formula & space group & theory & D(E) averaged from about 0.4 eV below to about 0.4 eV above E$_F$ [states/eV per atom] \\
\hline
Rh3PtAl4 & P4/mmm & r2SCAN+SOC & 0.297 \\